PET-OMat-S (machine-learned potential) predicts that CrCoGe [P-62m, #189] has a bulk modulus of 142 GPa. PBEsol gives Fr2AsOF5 [I4mm, #107] (remark: doubtful: the cell isn't fully relaxed) a bulk modulus of 18 GPa. GFN1-xTB (tight binding) predicts that ZrWMo2S8 [P-6m2, #187] (remark: doubtful: it relaxed to a cell whose proportions differ from the given one's by over 8%) has a bulk modulus of 56 GPa. GFN1-xTB (tight binding) predicts that Cu7Cd [Fm-3m, #225] has a bulk modulus of 68 GPa. HSE06 gives VCu3 [Fm-3m] a bulk modulus of 158 GPa. LDA gives AgGe2P3 [Imm2, #44] a bulk modulus of 83 GPa. r²SCAN predicts that Pd2Cu3In2 [C2/m, #12] has a bulk modulus of 133 GPa. HSE06 predicts that SrPb2Te3 [P-3m1] has a bulk modulus of 39 GPa. MACE-MPA-0 (machine-learned potential) gives Mo4Pd3Pt [Fmm2, #42] a bulk modulus of 235 GPa. r2SCAN+D3(BJ) predicts that HfSe2 [Pa-3, #205] has a bulk modulus of 99 GPa. SevenNet-0 (machine-learned potential) gives Cu8Pb [I4/mmm, #139] a bulk modulus of 104 GPa. r²SCAN gives AlO [P41212, #92] (lattice parameters set to GaO values) a bulk modulus of 83 GPa. MEAM (force field) predicts that Mn5Fe [Amm2] has a bulk modulus of 141 GPa. PBEsol predicts that MnGaAl [P42/mmc, #131] has a bulk modulus of 115 GPa. SevenNet-0 (machine-learned potential) gives Cu3In4 [C2/m, #12] a bulk modulus of 68 GPa. PBEsol gives HfCd [P4/nmm, #129] a bulk modulus of 94 GPa. r²SCAN gives Sc4WMn5 [P4/mmm, #123] (remark: doubtful: the cells may be in different spin or electronic states, so their differences needn't come from the stated change) a bulk modulus of 67 GPa. PET-OMat-S (machine-learned potential) gives NbRu2Ag [P4/mmm] a bulk modulus of 214 GPa. MACE-MPA-0 (machine-learned potential) predicts that LuTi3N4 [P63/mmc, #194] has a bulk modulus of 252 GPa. BEEF-vdW predicts that Cd2PtO4 [Cmmm, #65] has a bulk modulus of 98 GPa. PET-MAD-S 1.6 (machine-learned potential) gives HfPd2Cu [Pmmn, #59] a bulk modulus of 152 GPa. PET-OMAD-S (machine-learned potential) gives CdPb4S3Se2 [I4/mmm, #139] a bulk modulus of 47 GPa. SevenNet-0+D3(BJ) (machine-learned potential) gives Rb2CsNbO4 [I-42m, #121] a bulk modulus of 33 GPa. rVV10 predicts that C4Br4S3 [P-1, #2] has a bulk modulus of 15 GPa. PBEsol gives Nb2CuAl3 [R-3m, #166] a bulk modulus of 161 GPa. GFN1-xTB (tight binding) predicts that In6N5As [P31m, #157] has a bulk modulus of 70 GPa. PET-OMAD-S (machine-learned potential) gives Ag2MgSiS4 [Pmn21, #31] a bulk modulus of 61 GPa. PBEsol gives Sr2Ti2P2OF2 [I4/mmm, #139] a bulk modulus of 88 GPa. PET-OMat-S (machine-learned potential) predicts that Cs2ThI6 [Fm-3m, #225] has a bulk modulus of 7 GPa. PET-OMat-S (machine-learned potential) gives NbIrCoAl [P42/mmc] a bulk modulus of 191 GPa. MACE-MPA-0 (machine-learned potential) gives PuGe3 [Pm-3m] (remark: not the ground state) a bulk modulus of 83 GPa. PET-OMat-S (machine-learned potential) gives SmCoGa [P4/nmm, #129] a bulk modulus of 55 GPa.